{"compound": "ZnSiAs2(100)/cubic ZnS(100) heterojunction, fit 2", "method": "HSE06 hybrid DFT", "remark": "not checked against measurements", "valence band offset of ZnSiAs2 with respect to ZnS [eV]": 1.20, "conduction band offset of ZnSiAs2 with respect to ZnS [eV]": -0.51}
{"compound": "P63/mmc MoSe2(0001) on Fm-3m PbSe(111)", "method": "r2SCAN+rVV10 with HSE06 band edges", "valence band offset of MoSe2 with respect to PbSe [eV]": -1.09}